{"compound": "Li2CaSiS4", "space_group": "I-42m", "method": "WC", "calculated Eg [eV]": 2.53}
{"compound": "Cu₂Ti", "space_group": "P4/nmm, No. 129", "method": "HISS", "calculated Eg [eV]": 0.00}
{"compound": "AlInLi₂Se₂S₂", "space_group": "C2, No. 5", "method": "HSE06", "calculated Eg [eV]": 3.57}
{"compound": "Zr2NbMo3", "space_group": "R-3m", "method": "LDA", "calculated Eg [eV]": 0.00}